At the PBEsol level, tetragonal ordered Sn₀.₃₇₅Si₀.₆₂₅ (space group P4̄m2, no. 115) shows a formation energy from the elements of 0.1 eV/atom.
According to PBEsol, MgSiNi3 (space group Pm-3m) (remark: without LO-TO splitting) has a maximum zone-center phonon frequency (no LO-TO splitting) of 551 cm^-1.
At the WC level, rock-salt HfC (space group Fm-3m) shows a DOS near EF (about ±0.2 eV) of 0.143 states/eV per atom.
At the SCAN level, trigonal GaBP₂ (space group P3m1, no. 156) (under biaxial strain of +1.2% in the (0001) plane) shows a hole conductivity effective mass (directional harmonic mean) of 0.317 m_0, an energy difference ΔE with respect to the unstrained lattice of 3.575 meV/atom and a mean biaxial stress (tension positive) of 3.027 GPa.